Calculated properties

Formula  Space group  Case  Functional  Remark  Result
gaseous Ru(vtms)(CO)4  -  name: tetracarbonyl(vinyltrimethylsilane)ruthenium  G0W0@ωB97X-D3(BJ)//ωB97X-D3(BJ)  not checked against measurements  electron binding energy of occupied level 25, numbered downward from the highest with degenerate levels taken together 22.8 eV; electron binding energy of occupied level 26, numbered downward from the highest with degenerate levels taken together 23.7 eV; electron binding energy of occupied level 27, numbered downward from the highest with degenerate levels taken together 34.9 eV
B-Nb2O5  C2/c  point defect Zn_Nb  G0W0@r2SCAN + r2SCAN relaxation energies  the host's gap is unsure; the carriers probably lie mostly on the host's atoms; a doubtful quasiparticle; not converged with the cell's size; not checked against measurements  ε(+3/+2) − Ev 0.41 eV; ε(+2/+1) − Ev 0.39 eV
W  Im-3m  Ir randomly substituted for W, 3.0 per 100 lattice sites, atoms at rest, averaged over directions  LDA + Kubo-Greenwood on PBEsol geometries  -  ρ_res 15.1 μΩ-cm; concentration-normalised residual resistivity of the defects 5.0 μΩ cm per % of sites
amorphous indium gallium zinc oxide with an atomic ratio of In:Ga:Zn = 3:2:1  -  In atom (bonded to 5 O; 3.98 Å from the defect) at interstitial H (charge -1; as H on metal; nearest metals In at 1.8 Å, In at 2.2 Å, Ga at 3.0 Å, Zn at 3.6 Å and In at 3.7 Å)  HSE06 on r2SCAN geometries  such values missed their lab check, which had only other elements; a learned potential made the glass; usually not the lowest form at this charge; includes a lasting rearrangement of the glass  QCC C_Q for In-115 174 MHz
monoclinic ZrO2  -  Hf_Zr-Mg_Zr, charge 0, atom: Mg with 7 O at 2.03 to 2.35 Å, part of the defect  r2SCAN ΔSCF  such values missed their lab check, which had only other elements; the frozen core may make Mg's shifts 10 to 20% too large  ΔEB(Mg 2p) relative to Mg_Zr (q = -2) 0.44 eV; initial-state Mg 2p binding-energy shift with respect to the Mg_Zr defect with charge -2 0.44 eV; final-state screening term in ΔEB(Mg 2p) relative to Mg_Zr(q = -2) 0.00 eV
wurtzite GaN  -  Sc_Ga-Be_i, charge +2, Cs symmetry, local vibrational mode: the highest of 7, mainly a stretch of N-Be  HSE06 at r2SCAN's lattice  -  harm. freq. 922 cm^-1
Mo  Im-3m  cleavage through a sheet of interstitial F in the (100) plane, 2.52 F per nm² or 1 per 4 primitive cells of the plane, neutral cell, cut between atomic planes 1.58 Å apart, with F on the relaxed surface after cleaving  DFT (r2SCAN)  r2SCAN probably overstates the clean faces' magnetism  WF (of the face with F) 4.41 eV
W(CH3)6* dissociation to W(CH2)(CH3)5* + H* over Si-precovered, Si-terminated tetragonal WSi2(112) (14.5 adatoms/nm²)  -  1.24 nm² cell  optB88-vdW//rev-vdW-DF2  the same calculation in rev-vdW-DF2 missed its lab check on clean surfaces' barriers; the search may have missed a lower arrangement of the layer; a lower path, on which other bonds change too, may exist; the barrier may be too low, as DFT didn't follow the whole path; it binds differently on the clean surface; the clean surface's value is doubtful  change in transition-state energy from the clean surface, with both energies relative to the gas 1.18 eV
amorphous In-Ga-Zn oxide (In:Ga:Zn = 1:4:1)  -  Ga atom (neighbours O at 1.83, 1.85, 1.85 and 1.95 Å; nearest metal Ga at 3.07 Å), defect-free, quenched sample 7  HSE06 ΔSCF on r2SCAN geometries  not checked against measurements; a learned potential made the glass  gallium 2p core-level binding energy minus its mean value in the film without defects 0.38 eV
amorphous hydrogenated silicon carbonitride (a-SiCN:H) containing 21 at.% hydrogen (Si46N32C26H28 model)  -  reaction Si-H + H2 → Si-H + H2 of one molecule with one Si-H bond, at one 1.46 Å bond picked as typical, with the attacked Si bonded to 1 H and 3 N, and the leaving H to 1 Si, with the molecule beside it, before it reacts  r2SCAN+rVV10  the glass is a bond-switching model  net atomic charge on the attacked Si (Bader) 2.98 e; QTAIM charge of the leaving H atom -0.67 e; Bader charge on the attacking H atom of the molecule 0.03 e; net Bader charge on the transferring H -0.05 e
the reaction SiCl4* → SiCl3* + Cl* on Si-terminated MnP-type RhSi(011) (axes b < a < c) precovered with 3.8 CH2CHCH2 per nm²  -  1.58 nm² cell  rev-vdW-DF2  this method missed its lab check on clean surfaces' barriers; the layer rearranges into a lower form than its reference; counts from the reactant's rearranged layer; the top may be too high, as its layer is in a higher form than the reactant's; the barrier may be too low, as DFT didn't follow the whole path  reaction barrier measured from the adsorbed reactant 2.02 eV
Al/Ru-terminated RuAl(110) with adsorbed Ru(PF3)2  -  -  optB88-vdW//rev-vdW-DF2  the same calculation in rev-vdW-DF2 missed its lab check; a pose with a barely broken bond is lower; some starts fell apart, so it may be short-lived  ΔE_form (ref. Ru(s), HF(g), PH3(g), H2(g)) -4.94 eV